First-principles data

| formula | symmetry | system | theory | remark | result |
|---|---|---|---|---|---|
| hydroxylated (101) face of α-cristobalite SiO2 with 4.9 OH nm⁻² present as single silanols | - | band of the O-H stretch of hydrogen-bonded OH bonded to Si (the higher in wavenumber of 2 such; one mode per cell) at the reacting site after the step O-Ru(EtCp)* + N2H4 → O-Ru(NHNH2)* + EtCpH (earlier: Ru(EtCp)(dmpd) binds at O-H and loses dmpd as Hdmpd; dmpd = 2,4-dimethylpentadienyl), cell covering 1.6 square nanometres | r2SCAN+rVV10 | such values missed their lab check in r2SCAN+rVV10; the product may have lower forms; rough for a hydrogen-bonded group | anharmonic frequency (Morse estimate) 3294 cm^-1 |
| non-crystalline In-Zn oxide of metal composition In:Zn = 2:1 | - | In atom (bonded to 6 O; to 4 O without the defect; 3.94 Å from the defect) at an O vacancy holding one H (charge +1; as H on metal; the missing O was bonded to 3 In; nearest metals In at 2.0 Å, In at 2.3 Å, In at 3.4 Å, In at 3.6 Å and In at 3.8 Å) | DFT-r2SCAN | such values missed their lab check, which had only other elements; a learned potential made the glass | nuclear quadrupole interaction constant C_Q(¹¹⁵In) 250 MHz; quadrupolar asymmetry parameter ηQ 0.20 |
| TaF4(ads) on Al3Ta(110) (Al-term., 2.9 C2H5/nm² preadsorbed) | - | 1.4 nm² of surface per periodic cell | rev-vdW-DF2 | - | shortest tantalum-tantalum bond from adsorbate to surface 2.60 angstrom; nearest surface Al distance from adsorbate Ta 2.98 angstrom; nearest surface Al distance from adsorbate F 1.97 angstrom; r_max(Ta–F), adsorbate-internal bonds 2.03 angstrom |
| the gas-phase protolysis Sc(N(CH3)2)3 + HI → Sc(N(CH3)2)2I + HN(CH3)2 | - | - | r2SCAN-D4//ωB97X-D3(BJ) | the same calculation in ωB97M-V missed its lab check on transition metals' reaction enthalpies | enthalpy change from reactants to products at 298 K -123.1 kJ/mol |
| SrTiO3 (amorphous) | - | reaction Ti-O + H2 → Ti-H + H-O of one molecule with one Ti-O bond, lowest value found among bonds of this type | rev-vdW-DF2 on r2SCAN+rVV10 geometries | the same calculation in r2SCAN+rVV10 missed its lab check on reaction energies; a learned potential made the glass; the search is unsure in glasses with a metal; reducing the cations instead may be far more favourable; the attacked bond doesn't fully break | ΔE_rxn (vs. free molecule + empty glass, negative = favourable) 0.27 eV |
| B/P co-doped amorphous silica (3 B and 2 P per 14 Si, Si28B6P4O75 supercell) | - | reaction Si-O + H2S → Si-SH + H-O of one molecule with one Si-O bond, cleavage of one 1.66 Å bond chosen for a low-lying transition state, between an attacked Si bonded to 4 O and a leaving O bonded to 1 P and 1 Si with a bond angle of 123° | transition-state theory on r2SCAN+rVV10 | not checked against measurements; the glass is a bond-switching model; other bonds change too; no tunnelling or back reaction | log10(A/s⁻¹) at 25 °C (ZPE term included in A) 11.7; base-10 logarithm of the unimolecular rate constant in s⁻¹ for reaction of the pre-reactive complex at 400 °C 2.7; log10(A/s⁻¹) at 400 °C (ZPE term included in A) 11.7; base-10 logarithm of the unimolecular rate constant in s⁻¹ for reaction of the pre-reactive complex at 900 °C 6.5; log10(A/s⁻¹) at 900 °C (ZPE term included in A) 11.7 |
| Ga vacancy near the pseudomorphic Al0.5Ga0.5N/GaN(0001) interface | - | 3.5 Å into Al0.5Ga0.5N from interface 2, the N-polarity (000-1) surface of GaN adjoining Al0.5Ga0.5N, 4 N first neighbours | TASK | one site in one model; the defect moves or rebonds away from this site; a broken-symmetry spin state; the same calculation in HSE06 missed its lab check | disproportionation energy U_eff for 2 D^q → D^(q+1) + D^(q−1), q = +2 -1.05 eV; disproportionation energy U_eff for 2 D^q → D^(q+1) + D^(q−1), q = +1 0.61 eV |
| β-Si3N4(0001) functionalized with NH2 at 6.0/nm² and NH at 6.0/nm² | - | band of the N-H stretch of hydrogen-bonded NH bonded to two Si (one mode per cell) at the reacting site after the step N-H* + Si(nPr)(OMe)3 → N-Si(nPr)(OMe)2* + MeOH, cell covering 1.5 square nanometres | DFT-PBEsol | not checked against measurements; the product may have lower forms | IIR per cell (E ⊥ surface) 72 km/mol |
| rhombohedral LaAlO3 | - | complex formed by the H interstitial and Al-site Mg, charge state -2 | DFT-r2SCAN | such values missed their lab check | initial-state O 1s core-level shift (CLS) in binding energy vs. pristine bulk, mean over 2 atoms 1.8 Å from the defect centre -0.89 eV; initial-state O 1s core-level shift (CLS) in binding energy vs. pristine bulk, mean over 2 atoms 2.3 Å from the defect centre -0.60 eV; initial-state O 1s core-level shift (CLS) in binding energy vs. pristine bulk, mean over 2 atoms 2.9 Å from the defect centre -0.75 eV; initial-state O 1s core-level shift (CLS) in binding energy vs. pristine bulk, mean over 2 atoms 3.2 Å from the defect centre -0.26 eV; initial-state ΔBE(O 1s) vs. defect-free crystal (single atom at r = 3.5 Å from defect center) -0.26 eV |
| wurtzite ZnO | - | O-site S, charge +1, spin 1/2, about C1 symmetry, nucleus: O with 4 Zn at 1.94 to 2.00 Å, 3.27 Å from the atom with the most spin, mean of 2 alike | DFT-HSE06 | this charge is never the stable one; not fully relaxed; probably depends on the cell's size; sensitive to the k-mesh | smallest-magnitude principal value of the ¹⁷O hyperfine tensor 5.71 MHz; oxygen-17 hyperfine interaction tensor eigenvalue with the middle absolute value 5.77 MHz; ¹⁷O principal hyperfine coupling constant (largest in magnitude) -36.7 MHz; core-polarisation term of the isotropic ¹⁷O HFCC 12.5 MHz |
| hydroxylated (-111) surface of monoclinic ZrO2 with 4.5 bridging OH groups per nm² | - | surface O atom (bonded to H and Zr, and to Hf of the adsorbate; 0.3 Å above the adsorbate-free surface's top heavy atom) beside intact adsorbed Hf(NEtMe)4, surface coverage 0.75 nm⁻² | HSE06 ΔSCF on r2SCAN+rVV10 geometries | its lab check passed, but had no case like this; at best metastable, as a reacted form is lower; a bond of the surface opens | EB(O 1s) (adsorbate-free surface E_vac = 0, calibrated to one experimental line) 536.18 eV; XPS chemical shift of O 1s from the substrate component 1.54 eV |
| amorphous 2:1:2 indium-gallium-zinc oxide | - | O atom (neighbours Ga at 1.90 Å (which has 4 O), Zn at 2.02 Å (4 O), In at 2.13 Å (5 O), In at 2.32 Å (5 O); 1.67 Å from the defect) at an O vacancy (charge +2; the missing O was bonded to 2 In, 1 Ga and 1 Zn; nearest metals Ga at 1.6 Å, Zn at 2.1 Å, In at 2.6 Å, In at 2.8 Å and Zn at 3.4 Å), broadening width 1 eV, energies corrected to reproduce the experimental peak in ZnO | r2SCAN with half a core hole | not checked against measurements; a learned potential made the glass | oxygen K-edge photoabsorption cross section at peak 1 of 4 1.14 Mb; X-ray absorption cross-section σ at the 2nd of 4 O K-edge peaks 0.86 Mb; photoabsorption cross-section σ at the 3rd of 4 O K-edge peaks 0.57 Mb; O K-edge XAS peak cross-section (peak 4 of 4) 0.53 Mb |
| non-crystalline Ga-Zn oxide of metal composition Ga:Zn = 1:1 | - | O atom (bonded to 2 Ga and 1 Zn; 3.18 Å from the defect) at an O vacancy (charge 0; the missing O was bonded to 1 Ga and 3 Zn; nearest metals Zn at 1.4 Å, Zn at 1.8 Å, Zn at 2.1 Å, Ga at 2.2 Å and Ga at 3.5 Å) | DFT-r2SCAN | such values missed their lab check; a learned potential made the glass | ¹⁷O NMR quadrupolar coupling parameter C_Q 5.11 MHz; quadrupolar asymmetry parameter ηQ 0.48 |
| gaseous GaMe(OSiMe3) | - | name: methyl(trimethylsiloxo)gallium | CCSD(T)//ωB97X-D3(BJ) | not checked against measurements | vertical IE 7.50 eV; IE_ad 6.34 eV; vertical electron affinity 1.20 eV; adiabatic electron affinity Eea 1.66 eV; VDE (anion) 2.04 eV |
| H-covered GaN(0001) | - | band of the Ga-H stretch of GaH bonded to three N (2 modes per cell) at the reacting site before the step H* + H* → H2(g) (at two neighbouring top atoms (Ga-H and Ga-H); with H on three top atoms in four), 1.0 nm² cell | r2SCAN+rVV10 | - | lowest harmonic frequency in the band 1987 cm^-1; ω_harm (highest mode of the band) 1996 cm^-1 |
| reaction Hf(NH2)Cp2Cl* → HfCp2Cl* + NH2* on Hf/N-terminated HfN(100) | - | - | optB88-vdW//rev-vdW-DF2 | this method puts whole depositions too far uphill | ΔrE for separately adsorbed species 0.50 eV |
| anatase TiO2 (I41/amd) doped with Zr on 6.25% of the Ti sites (1.8×10²¹ cm⁻³) | - | without spin-orbit coupling, periodic arrangement of neutral dopant atoms, undoped bulk r2SCAN cell dimensions | LAK on r2SCAN geometries | not checked against measurements | doped-to-undoped conduction band velocity ratio at the filling level for one electron per dopant, corrected for supercell band folding 1.02; spectral weight of the unfolded conduction band at the level corresponding to one electron per dopant 93 %; fraction of conduction-band weight on zirconium at the level one electron per dopant would fill to 0.6 %; conduction-band character from the original atom on the dopant site before substitution, at the one-electron-per-dopant Fermi level 6.0 % |
| cubic Au | Fm-3m | substitutional Hf on the Au site at the 1/2⟨110⟩ 60° dislocation, b = 1/2⟨110⟩, ξ ∥ ⟨110⟩, (111) glide plane, defect repeated periodically every 8.7 Å along the line | r2SCAN on PBEsol geometries | this method missed its lab check in other metals; only the best place tried, as it's hardly bound or is repelled | binding energy to the dislocation (positive = attractive) -0.03 eV |
| gas-phase reaction Ba(OMe)2 → Ba(OMe) + OMe | - | - | a collision-limit estimate on CCSD(T)//PBE0-D3(BJ) | not checked against measurements | upper-limit estimate of log10(k∞ / s⁻¹) at T = 200 °C -25.4; upper-limit estimate of log10(k∞ / s⁻¹) at T = 300 °C -18.0; upper-limit estimate of log10(k∞ / s⁻¹) at T = 400 °C -12.8 |
| gadolinium-doped Hf0.5Zr0.5O2 in the polar Pca2_1 phase, Gd on 12.5% of cation sites with compensating V_O on 3.12% of O sites | - | (001) epitaxial film, +2% biaxial strain, alloy modeled by one Hf14Zr14Gd4O62 SQS, polarization reversal of 32 formula units along the lowest path found without constraints | r2SCAN+rVV10 | not checked against measurements | activation barrier for ferroelectric switching 30.0 meV per formula unit |
| Ta(110) with its terrace covered by 0.8 Cl per nm² | - | etch step *TaOCl + *Cl → TaOCl2(g) (the Ta is an adatom, and takes Cl from the terrace), simulation cell with a 1.23 nm² cross-section parallel to the surface | transition-state theory on RPBE//r2SCAN+rVV10 | not checked against measurements; a higher saddle may lie on the way; the products lie above the transition state | log10 of the first-order rate constant k (s⁻¹) for crossing the barrier at 25 °C -4.3; log10 of the first-order rate constant k (s⁻¹) for crossing the barrier at 250 °C 2.9; log10 of the first-order rate constant k (s⁻¹) for crossing the barrier at 600 °C 6.8 |
| HF adsorbed on Si-terminated tetragonal WSi2(112) precovered with 16.9 F per nm² | - | 1.24 nm² cell | optB88-vdW//rev-vdW-DF2 | the same calculation in rev-vdW-DF2 missed its lab check on clean surfaces; the surface itself rearranges; the layer has a lower arrangement that the search missed; may include a further rebuilding of the surface | adsorbate binding energy (negative = attractive) -0.26 eV; change in adsorption energy relative to the clean surface (positive = weaker binding) 0.01 eV |
| α-Al2O3 | - | complex formed by the H interstitial and Al-site Ga, total magnetic moment 1 μB for q = 0 and 0 μB for q = -1 | DD-r2SCAN | one charge is never the lowest (negative U); such barriers missed their lab check, and real ones can be far lower | electron capture barrier Eb (classical, CCD, initial charge state q = 0) 0.46 eV; Marcus electron-capture barrier, q = 0 0.43 eV; hole capture barrier Eb (classical, CCD, initial charge state q = -1) 1.88 eV; ΔEb for h⁺ capture (Marcus), initial charge state -1 1.11 eV |
| trigonal Ta2N | P-31m | Ga in solid solution, element-rich limits at μi = μi(pure element) or where a vacancy formation energy reaches zero, other compounds neglected | DFT-r2SCAN | not checked against measurements | equilibrium activation energy for diffusion by the interstitial mechanism, relative to its most stable site (Ta-rich limit) 4.70 eV; equilibrium activation energy for diffusion by the interstitial mechanism, relative to its most stable site (N-rich limit) 6.24 eV |